amorphous WO3 with 4.1 OH per nm² (a model of tungsten's native oxide), carrying the product of Ru(PhEt)(Et-chd) → Ru(PhEt)* + Et-chd, H2 adsorbed, 1.46 nm² surface unit cell by HSE06-D3(BJ)//r2SCAN+rVV10 (remark: not checked against measurements; one patch of a glass that a learned potential made; the precursor's own reaction is doubtful) -> molecular adsorption energy, E(surface + molecule) − E(surface) − E(molecule) -0.12 eV
amorphous SiO2 with 4.1×10¹⁴ OH/cm², reaction O-H* + Mo(MeCp)(CO)2(NO) → O-Mo(CO)2(NO)* + MeCpH (Mo(MeCp)(CO)2(NO) = dicarbonyl(methylcyclopentadienyl)(nitrosyl)molybdenum) at a full inhibitor layer of acetic acid (bound by AcOH + OH* → C2H3O2* + H2O; 3.4 per nm²), less one molecule per cell,, 1.45 nm² surface unit cell by r2SCAN+rVV10 (remark: not checked against measurements; a higher saddle may lie on the way; an unconfirmed saddle; one patch of a glass that a learned potential made; the slab has a lower form) -> ETS − E(separated reactants) 0.86 eV, activation energy Ea referenced to the adsorbed state 1.64 eV, ETS(inhibited) − ETS(uninhibited), each at its best site 0.24 eV
model of the native oxide film on cobalt, wurtzite CoO(0001) with bridging OH at a surface density of 5.7 nm⁻², reaction MoO2Br2 → MoO2Br* + Br* (with one of the surface's O pulled off it and onto the Mo in the product's settled form), 1.40 nm² surface unit cell by optB88-vdW//r2SCAN+rVV10 (remark: not checked against measurements; other bonds change too; this method nearly closes the oxide's gap) -> reaction energy from the separated reactants to the adsorbed products, with the surface annealed -3.09 eV
bare W(110) slab, tris(cyclopentadienyl)lanthanum adsorbed on a full inhibitor layer of (dimethylamino)trimethylsilane (bound by SiMe3(NMe2) → SiC5H14N* + ½ H2; 2.0 per nm²), 1.48 nm² surface unit cell by transition-state theory on r2SCAN+rVV10 (remark: not checked against measurements; it binds more strongly between the inhibitors; with estimated vibrations) -> log10(ν_des / s⁻¹) for desorption of the intact molecule at 250 °C 19.6
bare Cu(111) slab, reaction [C7H7N]H* + Ru(EtCp)2 → [C7H7N]Ru(EtCp)* + EtCpH (Ru(EtCp)2 = bis(ethylcyclopentadienyl)ruthenium) at a full inhibitor layer of p-toluidine (bound by toluidine → C7H8N* + ½ H2; 4.0 per nm²), less one molecule per cell,, 1.48 nm² surface unit cell by r2SCAN+rVV10 (remark: not checked against measurements; a spectator ligand has slipped on or left its metal) -> energy change of reaction from isolated reactants to adsorbed products 1.29 eV
bare Ru(0001) slab, tetrakis(dimethylamido)hafnium adsorbed on a full inhibitor layer of (dimethylamino)dimethyl(octyl)silane (bound by SiMe2(nOct)(NMe2) → SiC12H28N* + ½ H2; 1.9 per nm²), less one molecule per cell,, 1.57 nm² surface unit cell by rev-vdW-DF2//r2SCAN+rVV10 (remark: not checked against measurements; a better pose may have been missed; the reference layer relaxed to a lower form) -> molecular adsorption energy, E(surface + molecule) − E(surface) − E(molecule) -1.04 eV
amorphous Si3N4 with 4.3 NH2 and 4.3 NH per nm², carrying the product of N-H* + MoO2(acac)2 → N-MoO2(acac)* + Hacac, reaction MoO2(acac)* + H2 → MoHO(OH)(acac)*, 2.33 nm² surface unit cell by r2SCAN+rVV10 (remark: one patch of a glass that a learned potential made; the precursor's own reaction is doubtful; the reference surface relaxed to a lower form; the slab has a lower form) -> net Bader charge of the reacting Mo atom at the TS 2.62 e, net Bader charge of the reacting O atom at the TS -0.97 e
Si0.5Ge0.5(100) surface with each dimer's Si bearing OH and its Ge bearing H, on alternate sides of the dimer row, reaction Ge-H* + MoCl5 → Ge-MoCl4* + HCl, 1.22 nm² surface unit cell by r2SCAN+rVV10 (remark: this method missed its lab check on barriers; a higher saddle may lie on the way; an unconfirmed saddle; one random arrangement of the alloy) -> activation energy Ea referenced to the adsorbed state 0.84 eV, ETS − E(separated reactants) -0.82 eV
O-Ru(C6H6)(chd·H)*-modified a-TiO2 (4.1 OH per square nanometre), the chemisorbed product of O-H* + Ru(C6H6)(chd) → O-Ru(C6H6)(chd·H)*, reaction Ru(C6H6)(chd·H)* + H2 → RuH(C6H6)(chd·H)* + H* (with that H on an atom that held the fragment), 1.46 nm² surface unit cell by r2SCAN+rVV10 (remark: one patch of a glass that a learned potential made) -> dTS(H–O) of the bond formed in the reaction 2.00 Å, dTS(Ru–H) of the bond formed in the reaction 2.36 Å, interatomic H–H distance at the TS for a bond that breaks 0.76 Å, lower bound for the imaginary normal-mode frequency of the first-order saddle point 301 cm⁻¹
non-crystalline RuO2 skin on Ru(0001) carrying 3.8 OH groups per nm² (native oxide of ruthenium, modelled), reaction Ru(tmm)(CO)3 → Ru(tmm)(CO)2* + CO (Ru(tmm)(CO)3 = tricarbonyl(trimethylenemethane)ruthenium) at a full inhibitor layer of butylphosphonic acid (bound by BuPO3H2 + OH* → PC4H10O3* + H2O; 3.8 per nm²), less one molecule per cell,, at a gas pressure of 10 Pa, in a 1.57 nm² simulation cell by transition-state theory on optB88-vdW//r2SCAN+rVV10 (remark: not checked against measurements; from a constrained structure, not a true saddle; its electronic state is in doubt; one patch of a glass that a learned potential made; the final products' energy is unknown; the reference layer relaxed to a lower form; with estimated vibrations) -> log10 of the site-normalised net rate (s⁻¹) at 150 °C, parallel reactions not considered -35.9, log10 of the site-normalised net rate (s⁻¹) at 250 °C, parallel reactions not considered -29.2, log10 of the site-normalised net rate (s⁻¹) at 350 °C, parallel reactions not considered -24.6
bare TiN(100) surface, RuO4 adsorbed on a full inhibitor layer of 2,2,6,6-tetramethyl-3,5-heptanedione (enol) (bound by Hthd → C11H19O2* + ½ H2; 1.7 per nm²), 1.78 nm² surface unit cell by rev-vdW-DF2//r2SCAN+rVV10 (remark: not checked against measurements; its electronic state is in doubt) -> molecular adsorption energy, E(surface + molecule) − E(surface) − E(molecule) -5.60 eV
amorphous HfO2 with 6.7×10¹⁴ OH/cm², tetrakis(dimethylamido)hafnium adsorbed on a full inhibitor layer of 1-octanethiol (bound by OctSH + OH* → C8H17S* + H2O; 4.2 per nm²), 1.19 nm² surface unit cell by r2SCAN+rVV10 (remark: one patch of a glass that a learned potential made) -> nearest-neighbour distance from the molecule's Hf to inhibitor H 3.16 Å, elevation of the precursor's Hf above the highest non-hydrogen atom of the undisturbed layer 2.3 Å, net QTAIM (Bader) charge of the adsorbed species 0.01 e
clean WC(0001) (W-terminated), reaction Hf(NEtMe)4 → C12H31HfN4* + H* (by C-H scission; Hf(NEtMe)4 = tetrakis(ethylmethylamido)hafnium), at a gas pressure of 10 Pa, in a 0.88 nm² simulation cell by transition-state theory on optB88-vdW//r2SCAN+rVV10 (remark: r2SCAN+rVV10 missed its lab check on sticking probabilities; a lower, reacted state exists; crowded by its periodic images) -> activation energy for reaction out of the adsorbed state from the Arrhenius equation at 250 °C 0.36 eV, base-10 logarithm of the unimolecular rate constant from the adsorbed state in s⁻¹ at 250 °C 8.9, log10 of the back-reaction rate constant in s⁻¹ at 250 °C 3.3, log10 of the reactive uptake coefficient at 250 °C 0.0
Ru(chd)(CO)2*-decorated amorphous Al2O3 (7.2 OH per nm²), made by Ru(chd)(CO)3 → Ru(chd)(CO)2* + CO, reaction Ru(chd)(CO)2* + H2 → Ru(chd)(CO)(H2)* + CO, 1.11 nm² surface unit cell by rev-vdW-DF2//r2SCAN+rVV10 (remark: not checked against measurements; one patch of a glass that a learned potential made; the ligand could probably leave far faster unaided; the slab has a lower form) -> activation energy Ea referenced to the adsorbed state 1.88 eV, ETS − E(separated reactants) 1.78 eV
Mo(110), with half a layer of O in threefold hollows (2×1), reaction [C4H9S]* + MoO2Cl2 → Cl* + [C4H9S]MoO2Cl at a full inhibitor layer of butanethiol (bound by BuSH → C4H9S* + ½ H2; 5.0 per nm²), less one molecule per cell,, 1.82 nm² cell, gas at 10 Pa by transition-state theory on r2SCAN+rVV10 (remark: not checked against measurements; from a constrained structure, not a true saddle; the products lie above the transition state; the reference layer relaxed to a lower form; the separated products may be too high; the top may be a constrained point on the way into the layer; with estimated vibrations) -> log10 of the site-normalised net rate (s⁻¹) at 250 °C, parallel reactions not considered -2.8, log10 of the site-normalised net rate (s⁻¹) at 400 °C, parallel reactions not considered -0.9, log10 of the site-normalised net rate (s⁻¹) at 550 °C, parallel reactions not considered 0.2
a-MoO3 surface (4.1 OH nm⁻²) representing the native oxide of molybdenum, bis(cyclopentadienyl)ruthenium adsorbed, 1.46 nm² surface unit cell by HSE06-D3(BJ)//r2SCAN+rVV10 (remark: not checked against measurements; a structure isn't fully relaxed; an electron probably moves on adsorption; its electronic state is in doubt; one patch of a glass that a learned potential made; the adsorbed molecule is an ion) -> molecular adsorption energy, E(surface + molecule) − E(surface) − E(molecule) -1.37 eV
bare Co(0001) slab, reaction [C4H10O3P]* + Ru(tmm)(CO)3 → [C4H10O3P]Ru(tmm)(CO)2* + CO (Ru(tmm)(CO)3 = tricarbonyl(trimethylenemethane)ruthenium) at a full inhibitor layer of butylphosphonic acid (bound by BuPO3H2 → PC4H10O3* + ½ H2; 5.4 per nm²), 1.47 nm² surface unit cell by r2SCAN+rVV10 (remark: not checked against measurements; a structure isn't fully relaxed; from a constrained structure, not a true saddle) -> ETS − E(separated reactants) 6.27 eV, activation energy Ea referenced to the adsorbed state 6.61 eV
clean C54-TiSi2(001) surface, reaction RuCpEt(CO)2 → C9H9O2Ru* + H* (by C-H scission; RuCpEt(CO)2 = dicarbonyl(cyclopentadienyl)(ethyl)ruthenium), at a gas pressure of 10 Pa, in a 1.57 nm² simulation cell by transition-state theory on optB88-vdW//r2SCAN+rVV10 (remark: r2SCAN+rVV10 missed its lab check on sticking probabilities; a bond of the adsorbed molecule is much longer than in the gas; includes a rearrangement of the surface; the slab has a lower form) -> base-10 logarithm of the unimolecular rate constant from the adsorbed state in s⁻¹ at 250 °C 6.7
Si(100)-(2×1):Cl with one Cl per dimer atom, reaction Hf(MeCp)2Me(OMe) → HfC13H17O(Cl)* + CH3* (in which the surface's Si-Cl bond parts, with what it took from the surface in brackets; Hf(MeCp)2Me(OMe) = methoxo(methyl)bis(methylcyclopentadienyl)hafnium), at a gas pressure of 10 Pa, in a 1.18 nm² simulation cell by transition-state theory on rev-vdW-DF2//r2SCAN+rVV10 (remark: this method missed its lab check on sticking probabilities; with estimated vibrations) -> base-10 logarithm of the unimolecular rate constant from the adsorbed state in s⁻¹ at 250 °C -4.4
La2O3(0001) (hexagonal, hydroxylated, 10.0 OH/nm²), bis(ethylcyclopentadienyl)ruthenium adsorbed on a full inhibitor layer of aniline (bound by aniline + OH* → C6H6N* + H2O; 3.3 per nm²), less one molecule per cell,, at a gas pressure of 10 Pa, in a 1.20 nm² simulation cell by transition-state theory on rev-vdW-DF2//r2SCAN+rVV10 (remark: not checked against measurements; the slab has a lower form; the surface has many forms, and lower ones may exist; with estimated vibrations) -> log10(θ) at adsorption-desorption equilibrium for the intact molecule, 250 °C, reactions ignored -7.5
amorphous InGaZnO4 with 6.9×10¹⁴ OH/cm², methoxo(methyl)bis(methylcyclopentadienyl)hafnium adsorbed, at a gas pressure of 10 Pa, in a 1.16 nm² simulation cell by transition-state theory on HSE06-D3(BJ)//r2SCAN+rVV10 (remark: not checked against measurements; one patch of a glass that a learned potential made; the slab has a lower form) -> log10(θ) at adsorption-desorption equilibrium for the intact molecule, 250 °C, reactions ignored -3.5
bare Pt(111) slab, reaction Ru(acac)2(CO)2 → C12H13O6Ru* + H* (by C-H scission; Ru(acac)2(CO)2 = bis(acetylacetonato)dicarbonylruthenium), 1.67 nm² surface unit cell by r2SCAN+rVV10 (remark: this method missed its lab check on barriers; the adsorbed molecule has a nearly broken bond) -> activation energy Ea referenced to the adsorbed state 0.81 eV